Within GGA-PBE, RuNiSi4 (space group R-3m) (on the lattice of RuIrSi4) is found to have an average DOS within approximately ±0.2 eV of the Fermi level of 0.453 states/eV per atom.
Cd3HgS3Se (space group Pm) (+1.5% uniaxial strain along [001]) was studied in SevenNet-l3i5 (machine-learned potential), where its strain energy E_s equals 0.818 meV atom⁻¹ and its uniaxial normal stress (compression negative) equals 0.649 GPa.